DFT results

crystal, case, theory, remark, VBM depth below vacuum [eV]
Sb2SeTe2, "sheet, two layers, parallel, Te over Te", PBE+D3(BJ), doubtful, 5.26
GaS, sheet, PBE+D3, -, 6.33
Bi2PbTe4, "2D sheet, 2L, parallel orientation, Te eclipsing Te", hybrid DFT (HSE06), -, 5.62
TiSe2, sheet, PBE+D3(BJ), -, 6.06
CdCl2, "2D sheet, untwisted bilayer, Cl over a subsurface Cl site of the other layer", r2SCAN+rVV10, -, 8.36
Bi2MnTe4, "2D sheet, untwisted bilayer, Te over a subsurface Te site of the other layer", r2SCAN+rVV10, -, 4.71
BiSbSeTe2, "sheet, two layers, parallel, Te over Te", r2SCAN+rVV10, doubtful, 5.04
CdBr2, 2D sheet, hybrid DFT (HSE06), -, 8.06
GeBi2Te4, "2D sheet, two monolayers in the same orientation, tellurium above bismuth", rev-vdW-DF2, -, 5.13
GaSe, "2D sheet, 180°-twisted bilayer, Se-on-Se stacking", rVV10, -, 5.72
ordered In0.5Ga0.5Se0.5Te0.5, "2D sheet, bilayer, 180° twist, Se on top of Te", rev-vdW-DF2, doubtful: the differences between the cells may be largely numerical noise or rounding, 4.79
BiSbSe3, 2D sheet, DFT (LDA), -, 5.90